[GAM] CN in Pnnm, Ga substituting for C, 1 in 32 (remark: doubtful: it includes the strain energy of another functional's geometry): energy of substitution = 5.12 eV
[DFT (PBEsol)] CsCl-type ruthenium aluminide, point defect Re_Al, site fraction 1/16: energy of substitution = 0.93 eV
[PET-OMat-S (machine-learned potential)] GaZn₃Ca₂Ge₄ in C222, orthorhombic, point defect Cd_Zn (4-fold site), site fraction 1/9: energy of substitution = 0.31 eV
[PET-OMat-S (machine-learned potential)] InNiNb₄C₂ in P6̄m2, hexagonal, point defect Pt_Ni, site fraction 1/4: energy of substitution = -1.01 eV